tetragonal lanthanum titanium nitride (LaTiN$_2$) in P4/mmm, fixed LaMoN$_2$ cell by HSEsol+SOC => DOS near E$_F$ (about ±0.2 eV) 0.228 states/eV per atom, mean Fermi speed 4.624 10⁵ m/s
SnSiGe2 in P3m1, at 1.5 GPa by DFT-HSE06 => DOS near E$_F$ (about ±0.2 eV) 0.013 states/eV per atom
orthorhombic barium silver vanadium sulfide (BaAg$_2$VS$_4$) in I222 by AM05 => DOS near E$_F$ (about ±0.2 eV) 0.464 states/eV per atom, spin polarisation near the Fermi level 98.86 %, largest local spin magnetic moment μ$_{spin}$ 0.983 Bohr magnetons
CrB-type BTa, biaxially strained by -0.8% in the (001) plane by DFT-r2SCAN => DOS near E$_F$ (about ±0.2 eV) 0.194 states/eV per atom, mean Fermi speed 6.855 10⁵ m/s, strain-induced change in total energy 2.833 meV/atom, average in-plane stress (tensile positive) -5.288 GPa
CsRbHgF₆ in P3m1 by DFT (LDA) (remark: doubtful: the average over energy may be far from the value at the Fermi level itself, and can even change the other way) => DOS near E$_F$ (about ±0.2 eV) 1.058 states/eV per atom
rhombohedral Al$_2$In$_2$NSb$_3$ in R3m by optB86b-vdW => DOS near E$_F$ (about ±0.2 eV) 0.176 states/eV per atom
orthorhombic intermetallic HfTaGa in Fmmm by optB88-vdW => DOS near E$_F$ (about ±0.2 eV) 0.385 states/eV per atom
Nb5Mo3 in P4/mmm, at 6 GPa by mBEEF => DOS near E$_F$ (about ±0.2 eV) 0.671 states/eV per atom
tetragonal intermetallic Y$_4$MoAl$_3$ in I4/mmm by DFT-r2SCAN => DOS near E$_F$ (about ±0.2 eV) 0.608 states/eV per atom
NbGe2 in I4/mmm by DFT-r2SCAN => DOS near E$_F$ (about ±0.2 eV) 0.292 states/eV per atom, mean Fermi speed 7.382 10⁵ m/s, arithmetic mean of the Voigt and Reuss shear moduli 125.6 GPa, aggregate Young's modulus Y (VRH) 295.7 GPa, elastic stiffness coefficient c$_{11}$ 249.3 GPa, elastic stiffness coefficient c$_{12}$ 118.2 GPa
orthorhombic cobalt bismuth sulfide (CoBiS) in Pmn2$_1$ by mBEEF => DOS near E$_F$ (about ±0.2 eV) 0.223 states/eV per atom
CaMg2Cu2 in I4/mmm by DFT-HSE06 => DOS near E$_F$ (about ±0.2 eV) 0.407 states/eV per atom, arithmetic mean of the Voigt and Reuss shear moduli 15.28 GPa, aggregate Young's modulus Y (VRH) 41.17 GPa, elastic stiffness coefficient c$_{11}$ 52.04 GPa, elastic stiffness coefficient c$_{12}$ 41.38 GPa, elastic stiffness coefficient c$_{13}$ 37.60 GPa
tetragonal intermetallic La$_2$CaAl in P4mm by DFT-HSE06 (remark: doubtful) => DOS near E$_F$ (about ±0.2 eV) 0.669 states/eV per atom
In4GaSb3As2 in R3m by DFT-HSE06 => DOS near E$_F$ (about ±0.2 eV) 0.020 states/eV per atom
monoclinic CN$_2$VW$_2$ in C2, at 10 GPa by DFT (LDA) => DOS near E$_F$ (about ±0.2 eV) 0.338 states/eV per atom
tetragonal intermetallic Ni$_5$Au in P4/mmm by BLYP => DOS near E$_F$ (about ±0.2 eV) 1.647 states/eV per atom, spin polarisation near the Fermi level -76.27 %, largest local spin magnetic moment μ$_{spin}$ 0.634 Bohr magnetons